Crystal	Symmetry	Functional	Remark	Energy of mixing from CaCu2O3 and CdCu2O3 in the Pmmn structure [meV/atom]
CaCdCu4O6	Pmm2	OFR2	doubtful: it includes the strain energy of another functional's geometry	1.547